Computed values

reaction WO2Cl2* + Si* → WO2Cl* + SiCl* on the W(110) surface | RPBE//rev-vdW-DF2 (remark: this method puts whole depositions too far uphill; a pose with a barely broken bond is lower) | Δ_rE for separately adsorbed species -0.45 eV
NP-LaPdSn, r2SCAN-optimized geometry with lattice parameters b < a < c | r2SCAN + Boltzmann transport with a constant mean free path (remark: this method missed its lab check) | apparent carrier concentration from the magnitude of the mean Hall coefficient at 295 K 3.79 ×10²² cm⁻³ | μ_H/λ at 295 K (mean free path λ in nm) 0.804 cm² V⁻¹ s⁻¹
water attack on cluster-modeled AlSb (Al(OH)2(H2O)-SbH2) with Al-Sb bond rupture in aqueous solution, hydrolysis pathway, in pure water, 3 extra water molecules treated explicitly | ωB97M-V/C-PCM//B3LYP-D4 (remark: this method missed its lab check; the change with temperature is unreliable; the metal has fewer neighbors than in many solids, so may react far more easily than its film; the metal may hold too few waters; ωB97M-V's barriers on metals are below measured ones) | base-10 logarithm of the per-bond Eyring rate (s⁻¹) in neat water at 80 °C 8.8 | base-10 logarithm of the per-bond Eyring rate (s⁻¹) in neat water at 160 °C 9.3
Ru(0001) surface, no adsorbates or surface termination groups, reaction F* + SiF3* → SiF4 (ligand's removal by a reducing agent's fragment; following SiF4 → SiF3* + F*; the grafted Si is bonded to three Ru of the surface), 1.01 nm² simulation cell | transition-state theory on rev-vdW-DF2//r2SCAN+rVV10 (remark: not checked against measurements; the products lie above the transition state) | log10[k(100 °C)/s⁻¹] 8.1 | log10[k(200 °C)/s⁻¹] 8.9 | log10[k(300 °C)/s⁻¹] 9.4 | log10[k(400 °C)/s⁻¹] 9.8
MoP [P-6m2], free-standing 1.58 nm diameter [2-1-10] nanowire, 44 atoms per repeat, as Mo22P22 | PBEsol on rescaled r2SCAN geometries (remark: functionals differ widely on its moments) | max. site magnetic moment 0.00 μB
Ru(0001) surface covered by disordered RuO2 with 3.8 OH/nm² (Ru native-oxide model), tetrakis(dimethylamido)hafnium adsorbed on a full inhibitor layer of (dimethylamino)trimethylsilane (bound by SiMe3(NMe2) + H* → SiC3H9* + C2H7N; 2.5 per nm²), less one molecule per cell,, 1.57 nm² periodic slab model | rev-vdW-DF2//r2SCAN+rVV10 (remark: not checked against measurements; its electronic state is in doubt; one patch of a glass that a learned potential made) | adsorption energy for molecular (undissociated) adsorption, negative if favourable -0.84 eV
N_O in low-density a-InGaZnO4 (5.53 g/cm³), charge 0, with N bonded to Zn at 1.88 Å, Ga at 1.91 Å, Zn at 1.95 Å | r2SCAN (remark: a learned potential made the glass) | net charge on that N (Bader partitioning) -1.13 e
gas-phase dissociative ionization e⁻ + InMe2(OiPr) → InMe(OiPr)⁺ + CH3 + 2 e⁻ | PBE0-D3(BJ)//ωB97X-D3(BJ) (remark: not checked against measurements) | thermochemical threshold E_th(0 K) 8.86 eV
polar orthorhombic (Pca21) ZrO2 with Ge on 3.12% of the cation sites, stress-free, one quasi-random Zr31GeO64 cell | r2SCAN+rVV10 | cell volume normalised by the number of cation sites 33.85 Å3 | mean polar displacement of the anions from their fluorite sites 0.264 angstrom
the reaction Ti(NH2)I* → Ti(NH)I* + H* on N/Ti-terminated TiN(100) | RPBE//rev-vdW-DF2 (remark: this method puts whole depositions too far uphill) | Δ_rE for separately adsorbed species 0.56 eV
gas-phase dissociative electron attachment e⁻ + Zn(Me-amd)2 → Zn(Me-amd) + Me-amd⁻, Me-amd: N,N'-dimethylacetamidinato | r2SCAN-D4//ωB97X-D3(BJ) (remark: not checked against measurements) | thermochemical threshold E_th(0 K) 1.92 eV
F dopant at the O site of amorphous In-Zn-O with cation ratio In:Zn = 5:1, charge +1, as a fluoride ion, with F bonded to In at 2.22 Å, In at 2.23 Å, In at 2.38 Å, In at 2.47 Å | r2SCAN (remark: a learned potential made the glass) | harmonic frequency of the defect's highest localized mode with the host clamped 405 cm⁻¹ | net charge on that F (Bader partitioning) -0.81 e